LuO6Sc3 (space group R-3) by r2SCAN (remark: doubtful) => hole mass (harmonic mean over directions) 1.301 m_e
Br6HfLi2 (space group R-3) by PBEsol+U+D3(BJ) => hole mass (harmonic mean over directions) 1.382 m_e